formula; symmetry; system; theory; electronic density of states near the Fermi level (within about 0.4 eV) [states/eV per atom]
Ti4V3C2N5; P-1; neutral Ti vacancy (site 1 of 2), 28-atom cell; HSE06; 0.268